Simulation summary

compound & system & theory & isotropic ¹³C hyperfine coupling constant [MHz] & b(¹³C) (where A∥ = a + 2b) [MHz] & spin density integrated over the atom's Voronoi cell [electrons] \\
\hline
4H-silicon carbide & O–Al complex (O_i–Al_Si), 4H polytype, charge 0, spin 1/2, on the quasi-cubic site of Si, about Cs symmetry, nucleus: C with 3 Si at 1.86 to 1.88 Å and 1 Al at 1.97 Å, 3.07 Å from the atom with the most spin & DD-PBE0 on HSE06 geometries & 30.3 & 5.47 & 0.054 \\